DFT results

We ran r2SCAN meta-GGA on Cd on Mo's site in MoSi2 (I4/mmm) (rich limits set by the pure elements or spontaneous vacancies, ignoring other compounds) (remark: not checked against measurements; may not be converged with the cell's size) and found that its heat of solution of bulk cadmium at the Mo-rich limit is 5.25 eV and its heat of solution of bulk cadmium at the Si-rich limit is 3.84 eV.
When F on O's site in amorphous In-Ga oxide (In:Ga = 1:5) (at an O site originally bonded to Ga at 1.84 Å, Ga at 1.84 Å, Ga at 1.92 Å, Fermi level at the conduction band minimum, against ½F2 and ½O2) is calculated with HSE06 (relaxed in HSE06) (remark: a learned potential made the glass; not checked against measurements; one site in one model; it settled at another place or with other bonds; includes a lasting rearrangement of the glass), the formation energy in charge state +1 is 0.07 eV.